Computed values

rev-vdW-DF2 run on Br-doped Ir(111) (one substitutional dopant, site 4.4 Å below the surface) (remark: this method missed its lab check on pure metals) finished: substitution energy of Br for Ir (Br referenced to gas-phase HBr minus ½ H₂, Ir to solid Ir) = 4.66 eV
r²SCAN+rVV10 on rescaled rev-vdW-DF2 geometries run on Ni-terminated δ-Ni₂Si(100) with Cl substituted for one Si atom 3.5 Å below the surface, axes b < a < c (remark: the same calculation in rev-vdW-DF2 missed its lab check on pure metals; the clean slab may be magnetic; metastable, as a structure with a displaced host atom lies lower) finished: substitution energy of Cl for Si (Cl referenced to gas-phase HCl minus ½ H₂, Si to solid Si) = 4.29 eV
rev-vdW-DF2 run on Si-terminated Mo₃Si(110) with one Mo atom 0.6 Å below the surface replaced by Ni (remark: this method missed its lab check on pure metals) finished: substitution energy E_sub (Ni from FM bulk Ni, Mo to bulk Mo) = 0.42 eV, solute segregation energy (zero at the corresponding site 4.1 Å deep, negative where this site is more stable) = -0.70 eV
rev-vdW-DF2 run on Si/Ti-terminated TiSi(210) with one Si atom 5.0 Å below the surface replaced by C, axes b < c < a (remark: this method missed its lab check on pure metals) finished: ΔE_sub for C replacing Si, with μ(C) = E(CH₄, gas) − 2 E(H₂, gas) and μ(Si) = E(solid Si) per atom = 2.81 eV
rev-vdW-DF2 run on Al in place of one Mo atom 4.6 Å below the Mo(100) surface (remark: this method missed its lab check on pure metals) finished: ΔE_sub (Al from Al(s), Mo to Mo(s)) = -0.09 eV
rev-vdW-DF2 run on ferromagnetic Ni(111) slab with one As-for-Ni substitution 4.0 Å below the surface (remark: this method missed its lab check on pure metals) finished: reaction energy for substituting As for Ni, consuming AsH₃(g) and releasing 3/2 H₂(g) and ferromagnetic Ni(s) = -1.27 eV
BEEF-vdW on rescaled rev-vdW-DF2 geometries run on Al/Ir-terminated IrAl(110) with one Al atom 2.2 Å below the surface replaced by Ni (remark: the same calculation in rev-vdW-DF2 missed its lab check on pure metals) finished: substitution energy E_sub (Ni from FM bulk Ni, Al to bulk Al) = 2.24 eV, solute segregation energy (zero at the corresponding site 4.4 Å deep, negative where this site is more stable) = -0.02 eV
r²SCAN+rVV10 on rescaled rev-vdW-DF2 geometries run on substitutional Ta at the W site 3.1 Å below the Si-terminated (112) surface of tetragonal WSi₂ (remark: the same calculation in rev-vdW-DF2 missed its lab check on pure metals) finished: ΔE_sub (Ta from Ta(s), W to W(s)) = -0.10 eV, solute segregation energy (zero at the corresponding site 5.1 Å deep, negative where this site is more stable) = -0.05 eV
RPBE on rescaled rev-vdW-DF2 geometries run on oxygen replacing one aluminum atom in the outermost layer of the (110) surface of RuAl terminated by aluminum and ruthenium, O relaxes off the site (remark: the same calculation in rev-vdW-DF2 missed its lab check on pure metals; metastable, as the impurity lies lower away from the site) finished: ΔE for host + H₂O(g) → host with O replacing one Al + H₂(g) + Al(s) = 2.66 eV, solute segregation energy (zero at the corresponding site 4.2 Å deep, negative where this site is more stable) = -2.32 eV
rev-vdW-DF2 run on Si-terminated PtSi(011) slab with one Pt atom substituted for Si in its uppermost atomic plane, axes b < a < c (remark: this method missed its lab check on pure metals) finished: ΔE_sub (Pt from Pt(s), Si to Si(s)) = 1.35 eV, solute segregation energy (zero at the corresponding site 5.1 Å deep, negative where this site is more stable) = 0.18 eV
r²SCAN+rVV10 on rescaled rev-vdW-DF2 geometries run on Al-doped Pd(111) (one substitutional dopant, site 2.3 Å below the surface) (remark: the same calculation in rev-vdW-DF2 missed its lab check on pure metals) finished: ΔE_sub (Al from Al(s), Pd to Pd(s)) = -3.06 eV, solute segregation energy (zero at the corresponding site 4.5 Å deep, negative where this site is more stable) = -0.15 eV
BEEF-vdW on rescaled rev-vdW-DF2 geometries run on single B-for-Mo substitution 0.1 Å deep in the Mo/Si-terminated (110) slab of tetragonal MoSi₂, B relaxes off the site (remark: the same calculation in rev-vdW-DF2 missed its lab check on pure metals) finished: substitutional impurity formation energy (μ_B set by gaseous BH₃ minus 3/2 H₂, μ_Mo by bulk solid Mo) = 1.62 eV
r²SCAN+rVV10 on rescaled rev-vdW-DF2 geometries run on Si-terminated NbSi₂(10-12) slab with one Sb atom substituted for Si in its uppermost atomic plane (remark: the same calculation in rev-vdW-DF2 missed its lab check on pure metals) finished: substitutional impurity formation energy (μ_Sb set by gaseous SbH₃ minus 3/2 H₂, μ_Si by bulk solid Si) = -2.06 eV, solute segregation energy (zero at the corresponding site 4.1 Å deep, negative where this site is more stable) = -2.06 eV
rev-vdW-DF2 run on P in place of one Si atom in the top plane of the Si-terminated C54-TiSi2(111) surface, axes a < b < c (remark: this method missed its lab check on pure metals; the clean surface is partly reconstructed) finished: substitutional impurity formation energy (μ_P set by gaseous PH₃ minus 3/2 H₂, μ_Si by bulk solid Si) = -0.91 eV, solute segregation energy (zero at the corresponding site 4.4 Å deep, negative where this site is more stable) = -0.25 eV
RPBE on rescaled rev-vdW-DF2 geometries run on Al-terminated Al₃Ti(110) with one Ti atom 4.0 Å below the surface replaced by Zn (remark: the same calculation in rev-vdW-DF2 missed its lab check on pure metals) finished: ΔE_sub (Zn from Zn(s), Ti to Ti(s)) = 1.67 eV
r²SCAN+rVV10 on rescaled rev-vdW-DF2 geometries run on Mo-doped Cu(100) (one substitutional dopant, site 5.4 Å below the surface) (remark: the same calculation in rev-vdW-DF2 missed its lab check on pure metals) finished: ΔE_sub (Mo from Mo(s), Cu to Cu(s)) = 1.86 eV
RPBE on rescaled rev-vdW-DF2 geometries run on N in place of one Si atom in the top plane of the Si-terminated TaSi2(10-12) surface, N relaxes off the site (remark: the same calculation in rev-vdW-DF2 missed its lab check on pure metals) finished: substitutional impurity formation energy (μ_N set by gaseous NH₃ minus 3/2 H₂, μ_Si by bulk solid Si) = 1.45 eV, solute segregation energy (zero at the corresponding site 4.2 Å deep, negative where this site is more stable) = -1.91 eV
RPBE on rescaled rev-vdW-DF2 geometries run on W in place of one Si atom 4.5 Å below the Si-terminated IrSi(011) surface, axes b < a < c (remark: the same calculation in rev-vdW-DF2 missed its lab check on pure metals; a whole plane shifted sideways, so it may depend on the slab's size) finished: ΔE_sub (W from W(s), Si to Si(s)) = 2.06 eV
RPBE on rescaled rev-vdW-DF2 geometries run on B in place of one Ta atom 0.6 Å below the N-terminated ε-TaN(10-11) surface, B relaxes off the site (remark: the same calculation in rev-vdW-DF2 missed its lab check on pure metals) finished: substitutional impurity formation energy (μ_B set by gaseous BH₃ minus 3/2 H₂, μ_Ta by bulk solid Ta) = 0.57 eV, solute segregation energy (zero at the corresponding site 3.7 Å deep, negative where this site is more stable) = -2.78 eV
rev-vdW-DF2 run on P in place of one Cu atom 1.0 Å below the Al-terminated θ-CuAl2(001) surface, P relaxes off the site (remark: this method missed its lab check on pure metals) finished: substitutional impurity formation energy (μ_P set by gaseous PH₃ minus 3/2 H₂, μ_Cu by bulk solid Cu) = -0.56 eV, solute segregation energy (zero at the corresponding site 3.5 Å deep, negative where this site is more stable) = -1.34 eV
RPBE on rescaled rev-vdW-DF2 geometries run on Al-terminated Al₃Ta(110) with one Ta atom 1.3 Å below the surface replaced by W (remark: the same calculation in rev-vdW-DF2 missed its lab check on pure metals) finished: ΔE_sub (W from W(s), Ta to Ta(s)) = 0.70 eV, solute segregation energy (zero at the corresponding site 4.0 Å deep, negative where this site is more stable) = 0.08 eV
rev-vdW-DF2 run on ferromagnetic Co(0001) slab with one Si-for-Co substitution 4.0 Å below the surface (remark: this method missed its lab check on pure metals) finished: substitution energy of Si for Co relative to solid Si and ferromagnetic bulk Co = -0.94 eV
r²SCAN+rVV10 on rescaled rev-vdW-DF2 geometries run on Al/Ni-terminated NiAl(110) with one Al atom 4.2 Å below the surface replaced by Mo (remark: the same calculation in rev-vdW-DF2 missed its lab check on pure metals) finished: ΔE_sub (Mo from Mo(s), Al to Al(s)) = 2.53 eV
r²SCAN+rVV10 on rescaled rev-vdW-DF2 geometries run on substitutional As atom in the top layer of Rh(111) (remark: the same calculation in rev-vdW-DF2 missed its lab check on pure metals; the slab may have a lower magnetic state) finished: substitutional impurity formation energy (μ_As set by gaseous AsH₃ minus 3/2 H₂, μ_Rh by bulk solid Rh) = -2.20 eV, solute segregation energy (zero at the corresponding site 4.3 Å deep, negative where this site is more stable) = -1.54 eV